First-principles data

Ag1 Al1 Li2 [#216] by DFT (r2SCAN) (remark: not checked against measurements) => open-sheet share of the Fermi surface area 87 %, contribution of closed hole sheets to the total Fermi surface area 14 %
zinc-blende cadmium sulfide, Ga-on-Cd substitution by DD-RSH-CAM (remark: a further charge may be stable; this method missed its lab check) => highest stable charge state 1 e, lowest stable charge state q 0.00 e
single gas-phase pair of neutral V and I atoms, collision: head-on, energy: CM frame, electronic state: lowest found by scalar-relativistic MP2 (remark: not checked against measurements) => apsis of the collision at 1000 eV 0.615 Å, apsis of the collision at 3000 eV 0.4335 Å
4L WS2 (AbA/BcB/CaC/AbA), bottom-up stacking notation, uppercase anions by rev-vdW-DF2 (remark: not checked against measurements) => absolute VBM position (referenced to the vacuum above) -5.460 eV, conduction band edge Ec relative to the vacuum level on the upper side -4.353 eV
amorphous HfO2 surface bearing 6.7 OH groups per nm², reaction O-H* + Hf(OtBu)4 → O-Hf(OtBu)3* + tBuOH (Hf(OtBu)4 = tetrakis(tert-butoxo)hafnium) at a full inhibitor layer of butanethiol (bound by BuSH + OH* → C4H9S* + H2O; 3.3 per nm²), less one molecule per cell,, slab cell with a surface area of 1.19 nm² by ωB97M-V//r2SCAN+rVV10 (remark: not checked against measurements; an unconfirmed saddle; crowded by its periodic images; one patch of a glass that a learned potential made) => activation barrier relative to the adsorbed state 0.25 eV
ScAl7N8 [Cm], S on N's site, an ordered alloy, on the 2a site with 4 Al neighbours at a mean 1.94 Å, with the pure elements as reservoirs by r2SCAN with HSE06 band edges (remark: not converged with the cell's size; not checked against measurements) => energy of defect formation with the Fermi level at the gap centre 1.08 eV, equilibrium charge state for a mid-gap Fermi level 1 e
e + Ni(O2CH)2 → O2CH + Ni(O2CH)+ + 2e (dissociative ionization, gas phase) by B2GP-PLYP-D3(BJ)//ωB97X-D3(BJ) (remark: not checked against measurements; a ground state's spin is unsure) => thermochemical reaction threshold ΔE(0 K) 12.66 eV
gas-phase dissociation CH2=C=CH2 → CH2C≡CH + H, parent molecule: allene by r2SCAN-D4//ωB97X-D3(BJ) (remark: not checked against measurements) => dissociation energy at 0 K 3.68 eV
sapphire (alumina), vacancy–C defect pair (V(Al)–C(Al)), charge +2, spin 2, about C1 symmetry, nucleus: O with 4 Al at 1.86 to 2.06 Å, 2.41 Å from the atom with the most spin by hybrid DFT (HSE06) (remark: the ground state is unsure) => ¹⁷O A-tensor eigenvalue of smallest magnitude 0.40 MHz, ¹⁷O principal hyperfine coupling constant (middle by magnitude) 0.60 MHz, largest-magnitude principal value of the ¹⁷O hyperfine tensor -21.1 MHz, core correction A1c to the ¹⁷O Fermi-contact hyperfine coupling 6.08 MHz
the gas-phase ion-pair formation e⁻ + AlCl(NH3) → Al(NH3)⁺ + Cl⁻ + e⁻ by B2GP-PLYP-D3(BJ)//ωB97X-D3(BJ) (remark: not checked against measurements) => thermochemical reaction threshold ΔE(0 K) 6.47 eV
gaseous tetrakis(ethylmethylamido)tin (Sn(NEtMe)4), C atom (bonded to 3 H and C; one of 4 alike), one molecule in free space by r2SCAN+rVV10 => r(C-H) 1.09 Å, interatomic distance between bonded C atoms 1.52 Å
free-standing (101) slab of polar orthorhombic (Pca21) Hf0.5Zr0.5O2 with 8 cation layers, polar axis c, Hf and Zr in alternate planes, at -3% biaxial strain, with 1 × (OH⁻ added on the positive face and H⁺ added on the negative face) per 35 Å² cell by LDA on r2SCAN+rVV10 geometries (remark: not checked against measurements; rough, as the bare film leaves this phase) => energy of reaction of the pristine film with H2O, per charge pair formed on its faces (negative if exothermic) -3.906 eV